Simulation summary

Task: estimate the rev-vdW-DF2 result for Ge3S2Te4 (P3m1).
Answer: average DOS within approximately ±0.2 eV of the Fermi level 0.722 states/eV per atom

Q: What does PET-OMAD-S (machine-learned potential) give for Hf2O (P-3m1)?
A: The elastic constant C44 is 99.52 GPa, the νH is 0.274, the vL (polycrystal) is 4.541 km/s, the polycrystalline shear wave velocity is 2.535 km/s and the Debye temperature from elastic constants is 340.7 K.

Task: estimate the SG4 result for Sc3In3SnSe8 (R-3m) (under an applied pressure of 4 GPa).
Answer: average DOS within approximately ±0.4 eV of the Fermi level 0.255 states/eV per atom

Q: What does PET-OMat-S (machine-learned potential) give for Mn8Al (I4/mmm)?
A: The formation energy is -0.06 eV atom⁻¹.

Q: What does r²SCAN+D3(BJ) give for C11H13ClN2O (P-1) (+1.5% uniaxial strain along [100], other dimensions held) (remark: doubtful)?
A: The hole effective mass (harmonic mean over directions) is 5.548 m0.

Q: What does DFT-r2SCAN give for Pt7Ni (Fm-3m) (ferromagnetic (001) sheets with alternating magnetization)?
A: The magnetization M is 0.00 μB/atom.

Task: estimate the DFT-HSE06 result for Ba2AlO3Br (P4/nmm).
Answer: electron effective mass 0.49 m0

Task: estimate the DFT-r2SCAN result for Sc4AsTe2Se (I4/mmm).
Answer: average DOS within approximately ±0.2 eV of the Fermi level 0.469 states/eV per atom

Task: estimate the PET-OMat-S+D3(BJ) (machine-learned potential) result for SbGa3Se6 (P21/m).
Answer: formation energy -0.41 eV atom⁻¹

Task: estimate the DFT-r2SCAN result for LiCuAg3Zn4 (Imm2) (+0.5% isotropic strain within the (010) plane).
Answer: volume 14.8 Å³/atom

Task: estimate the DFT-r2SCAN result for silver tetracyanoborate (P-43m) (-0.8% isotropic strain within the (001) plane).
Answer: calculated band gap 4.52 eV

Q: What does PET-OMat-S (machine-learned potential) give for NbNi7 (P-6m2)?
A: The formation energy is -0.10 eV atom⁻¹.

Task: estimate the DFT-PBEsol result for Y5As (R-3m).
Answer: formation energy -0.40 eV atom⁻¹

Q: What does DFT-PBEsol give for CeNiAs2 (P4/nmm)?
A: The magnetization M is 0.02 μB/atom.

Task: estimate the PBEsol+DMFT result for V2Sn (I4/mmm) (+3% biaxial strain in the (001) plane).
Answer: largest persistent d-electron local moment in the paramagnet 0.235 μ_B, maximum equal-time d-shell moment 1.958 μ_B and quasiparticle mass enhancement 1.373

Task: estimate the DFT (LDA) result for C12H10N2Te2 (P1) (under an applied pressure of 4.5 GPa).
Answer: volume 9.2 Å³/atom

Q: What does DFT (LDA) give for MnIr2Si (Fm-3m)?
A: The volume is 13.0 Å³/atom.

Task: estimate the MACE-MPA-0 (machine-learned potential) result for TiCuB (P-3m1).
Answer: lowest optical phonon frequency at Γ (imaginary shown as negative) 83.17 cm^-1

Task: estimate the DD-RSH-CAM+SOC result for GeO2 (C2/m) (+1% uniaxial strain along [001], other dimensions held).
Answer: calculated minimum direct band gap 9.425 eV
Experiment gives unstrained GeO2 (rutile, P42/mnm) a band gap of 4.68 eV.

Q: What does DFT-r2SCAN give for Be2Zn3Se5 (R3m)?
A: The hole effective mass (harmonic mean over directions) is 0.379 m0.

Task: estimate the DFT-HSE06 result for Fe2AuPdNi4 (P4/mmm) (remark: doubtful: it includes the strain energy of another functional's geometry).
Answer: formation energy -0.17 eV atom⁻¹

Q: What does SOGGA give for ordered Sr0.5Ca2.5IrO6 (P1) (remark: doubtful: it includes the strain energy of another functional's geometry)?
A: The formation energy is -2.13 eV atom⁻¹.

Task: estimate the HSEsol result for CrWB4 (P6/mmm) (remark: doubtful).
Answer: volume 8.2 Å³/atom

Task: estimate the DFT-HSE06 result for Na2AlBO4 (I-4).
Answer: calculated band gap 6.48 eV

Task: estimate the DFT-HSE06 result for Mn3Sn2 (Pnma) (shear strain of +3.6% between the [100] and [010] directions) (remark: doubtful).
Answer: total energy per atom referenced to zero strain 3.069 meV atom⁻¹ and shear stress component 1.343 GPa

Task: estimate the rMS-RPBEl result for AsOF (P21).
Answer: hole effective mass (harmonic mean over directions) 1.791 m0

Q: What does GW (G0W0@r²SCAN) give for PbBi2S4 (R-3m) (-3% isotropic strain within the (0001) plane)?
A: The calculated band gap is 1.35 eV.

Task: estimate the DFT-r2SCAN result for ordered MgNi5As1.5P0.5 (C2).
Answer: smallest first-neighbour distance of nickel 2.168 Å and maximum first-shell bond length around nickel 2.765 Å

Q: What does DFT-PBEsol give for Hg2ZnSb2 (P3m1) (-0.5% biaxial strain in the (0001) plane)?
A: The average DOS within approximately ±0.2 eV of the Fermi level is 0.400 states/eV per atom, the total energy per atom referenced to zero strain is 0.379 meV atom⁻¹ and the mean in-plane normal stress in the tension-positive convention is -0.406 GPa.

Q: What does MS0 give for Sr2NiCuP2 (P-6m2)?
A: The average DOS within approximately ±0.2 eV of the Fermi level is 0.308 states/eV per atom.

Q: What does DFT-PBEsol give for FeSn4 (P4/mcc) (+1.5% isotropic strain within the (001) plane)?
A: The average DOS within approximately ±0.2 eV of the Fermi level is 0.469 states/eV per atom and the mean in-plane normal stress in the tension-positive convention is 1.198 GPa.

Q: What does DFT-PBEsol give for La2ScAlO6 (P-6m2)?
A: The hole effective mass (harmonic mean over directions) is 1.474 m0.